Computed values

| Crystal | Symmetry | Theory | E<sub>f</sub> [eV per atom] |
|---|---|---|---|
| La2PdCu | Amm2 | PBEsol | -0.44 |